| Crystal | Symmetry | Case | Method | Result |
|---|---|---|---|---|
| ordered In₀.₂₅Al₀.₇₅Sb₀.₇₅As₀.₂₅ | P3m1 | - | r²SCAN | cell volume per atom 29.1 Å³ per atom |
| HfTi₄N | C2/c | +3.6% (010) biaxial strain | mBEEF | electronic DOS in a window of about ±0.4 eV centered on the Fermi energy 0.913 states/eV per atom |